DFT (PBEsol) gives Mg at the (20-21)[1-210] symmetric tilt grain boundary in hcp Ru (number of solute atoms per unit GB area = 1.39 nm⁻²) (remark: the same calculation in r2SCAN missed its lab check) an E_seg at the most stable site (reference: most stable site in bulk Ru, negative = bound) of -1.00 eV.

r2SCAN meta-GGA predicts that C diffusion along the coincidence interface of Ru(0001) with Si-terminated 3C-SiC(111) (4:3 surface unit cells, twist angle 30°, in-plane strain in SiC of 1.4% and 1.4%) (remark: this method missed its lab check; an idealized interface) has a segregation energy from the Ru lattice interior, most stable bulk site as reference (negative = stable segregation) of -0.64 eV.